First-principles data

1. NaTlSrCl6 (sodium thallium strontium chloride) (P-31c): r2SCAN+rVV10 shifted to the HSE06 gap refractive index at 589 nm (E ⊥ c) 1.83, refractive index n_c at 589 nm 1.82
2. GePuSe4Tl2 (P2/m): r2SCAN+rVV10 shifted to the HSE06 gap RI at 589 nm (vibration direction 17° from a) 3.53, n_b(589 nm) 3.91, refractive index (589 nm, 34° from c) 4.05
3. MnV3O9 (C2/c): r2SCAN+U shifted to the HSE06 gap n_b(589 nm) 2.19, index of refraction at 589 nm almost perpendicular to the ab-plane 2.19, RI at 589 nm (vibration direction 7° from a) 2.23
4. Na2ScInS4 (sodium scandium indium sulfide) (P2/m): r2SCAN shifted to the HSE06 gap index of refraction at 589 nm almost perpendicular to the ab-plane 2.35, n_b(589 nm) 2.58, RI at 589 nm (vibration direction 5° from a) 2.59